At the r2SCAN+rVV10 level, SiH(NMe2)3 adsorbed on bare bixbyite In2O3(111) (coverage 0.56 per nm², intact) (remark: at best metastable, as a reacted form is lower in r2SCAN+rVV10) shows a net Bader charge on the adsorbate of 0.15 e and a vacuum level shift on adsorption of -1.12 eV.
At the HISS level, interstitial H near the interface of monoclinic ZrO2(001) on amorphous SiO2 (1.5 Å into the amorphous SiO2 from interface 1, bonded to 1 O at charge +1, bonded to 1 Si at charge -1) (remark: one site in one model; a metastable level in HSE06; includes a wider rearrangement of the stack; the H stays a proton, with its electrons on the stack's own atoms; the same calculation in HSE06 missed its lab check) shows a transition level above valence band of monoclinic ZrO2 (0/-1) of 3.97 eV.
At the rev-vdW-DF2//r2SCAN+rVV10 level, the removal of one surface atom as SiF4(g) on Si(111), with one OH on each top Si atom, after replacing 7.8 OH per nm² by F (1.15 nm² cell) (remark: not checked against measurements; an upper bound) shows a removal energy (at the easiest site found, with any ligands taken from the surface) of 4.44 eV.
According to r2SCAN on r2SCAN+rVV10 geometries, a surface O atom (bonded to H and 2 La; 0.1 Å above the adsorbate-free surface's top heavy atom) beside reacted HCOOH (split into CHO2 (on La) and H (on O)) on hydroxylated hexagonal La2O3(0001) with a surface OH concentration of 10.0 × 10¹⁴ cm⁻² (at a coverage of 0.83/nm²) (remark: one of several forms of this termination; the surface is metastable, as it has a lower form; other products may be lower) has a Bader charge of O (ground state) of -1.35 e.
At the HSE06 hybrid DFT level, a Si dangling bond (backed by three Si, a model of the Pb1 centre) near the interface of SiO2 on (001)-oriented Si (structure model 2) (1.1 Å into the Si from interface 2, total charge 0, reaction: Si• + HF → Si-F + H) (remark: one path at one site in one model; an end point may not be fully relaxed; not checked against measurements) shows a reaction energy from separated reactants to separated products of 0.56 eV.
According to rev-vdW-DF2, AlH(CH3) adsorbed on Al/Ni-terminated NiAl(110) precovered with 2.4 acac per nm² (1.64 nm² cell, acac: acetylacetonate) has a net Bader charge on the adsorbate of 0.86 e, a work function change on adsorption of -0.01 eV and a highest harmonic wavenumber of the adsorbate of 3007 cm-1.
At the r2SCAN+rVV10//rev-vdW-DF2 level, Ni(CH2CHCH2)2(ads) → Ni(CH2CHCH2)(CH2CCH2)(ads) + H(ads) on NiSi2(111) (Si termination, Ni precoverage 15.6 nm⁻²) (slab cell with a surface area of 1.15 nm²) (remark: the same calculation in rev-vdW-DF2 missed its lab check on clean surfaces' barriers) shows an energy of the transition state relative to the gas-phase reactant of -1.90 eV.
According to r2SCAN with half a core hole, an O atom (neighbours Zn at 1.95 Å (which has 4 O), Zn at 2.00 Å (4 O), Zn at 2.03 Å (5 O), In at 2.10 Å (5 O)) in amorphous In-Ga-Zn-O (In:Ga:Zn = 2:1:2) (pristine, quenched model 5, 1 eV broadening, energies calibrated against the measured ZnO peak) (remark: not checked against measurements; a learned potential made the glass) has a peak cross-section of the O K-edge absorption (1st of 2 peaks) of 1.10 Mb and a peak cross-section of the O K-edge absorption (2nd of 2 peaks) of 0.93 Mb.
According to HSE06 hybrid DFT, an O vacancy with added 2 H near the interface of amorphous ZrO2 on amorphous Al2O3 (0.1 Å into the amorphous Al2O3 from interface 1) (remark: one site in one model; a metastable level; the glass itself may hold the carrier; this method missed its lab check) has a transition level above valence band of amorphous ZrO2 (+2/+1) of 4.37 eV.
According to r2SCAN meta-GGA, an O atom (bonded to 2 In and 2 Zn at 2.04 to 2.24 Å) in amorphous In-Zn oxide (In:Zn = 2:1) (defect-free, quenched sample 7) (remark: such values missed their lab check; a learned potential made the glass) has a quadrupole coupling C_Q of ¹⁷O of 1.82 MHz and a field-gradient asymmetry η of 0.77.
At the rev-vdW-DF2//r2SCAN+rVV10 level, the ligand transfer F* + BCl3 → Cl* + BFCl2, which hands Cl to a top Sc atom (originally bonded to 5 F) on ScF3(100) at its fivefold site (1.62 nm² slab cell) (remark: not checked against measurements) shows an energy of the most strongly bound state found (relative to the separated reactants) of -1.59 eV and a reaction energy (from the most strongly bound state found to the separated products) of 1.17 eV.
At the r2SCAN meta-GGA level, an In atom (neighbours O at 2.02, 2.10, 2.10 and 2.55 Å; H at 1.84 Å; nearest metal Ga at 2.99 Å; 1.84 Å from the defect) at an O vacancy holding one H (charge 0; as H on metal; the missing O was bonded to 2 In and 2 Ga; nearest metals Ga at 1.8 Å, In at 2.0 Å, In at 2.3 Å, Ga at 2.5 Å and Ga at 3.7 Å) in indium gallium oxide (amorphous, 1 In per 2 Ga) (remark: a learned potential made the glass; it may ionize in a larger cell; this form is never the stable one in HSE06) shows a net s spin on the atom (in its PAW sphere) of 0.008 electrons, a net p spin on the atom (in its PAW sphere) of 0.016 electrons and a net d spin on the atom (in its PAW sphere) of 0.004 electrons.
At the DD-r2SCAN level, the H_{i}-O_{N} complex in β-Si3N4 (space group P63/m) (N site surrounded by 3 Si atoms averaging 1.73 Å away, m_tot(q = +2) = 0 μB, m_tot(q = +1) = 1 μB) (remark: one charge is never the lowest (negative U); the pair isn't bound at some charges) shows a mass-weighted displacement ΔQ between the charge states (+2/+1) of 3.23 amu^½ Å and a largest displacement of an atom between the charge states (+2/+1) of 0.52 Å.
According to r2SCAN+rVV10, a Si DB backed by three O atoms near the Si0.75Ge0.25(110)/SiO2 interface, Si0.75Ge0.25 strained to Si (4.3 Å into the amorphous SiO2 from interface 2, total charge 0, reaction: Si-Cl + H2O → Si-OH + HCl) (remark: one path at one site in one model; an end point may not be fully relaxed; not checked against measurements) has a forward barrier of 0.99 eV, a reverse barrier of 0.52 eV and a reaction energy (final less initial state) of 0.47 eV.
At the HSE06 ΔSCF level, a Ge atom (bonded to 2 Si at 2.45 to 2.46 Å and 1 Ge at 2.54 Å; 0.0 Å from the defect's centre; 0.7 Å into the Si0.25Ge0.75 from the interface) at a Ge dangling bond (backed by two Si and one Ge) (charge -1; 0.7 Å into the Si0.25Ge0.75 from the interface) in a stack of SiO2 on the (001) surface of relaxed Si0.25Ge0.75 (remark: atoms' shifts narrowly missed their lab check; one small model of the interface; the alloy is an ordered stand-in) shows a core-level Ge 2p binding-energy shift (relative to the mean line inside the Si0.25Ge0.75 without the defect) of -1.18 eV.
At the RPBE//rev-vdW-DF2 level, the dissociation of adsorbed Pt(cod) into adsorbed Pt and adsorbed cod on platinum(111) (cod: 1,5-cyclooctadiene) (remark: a much lower path may exist; DFT didn't follow the whole path) shows an activation barrier from the adsorbed reactant of 3.00 eV.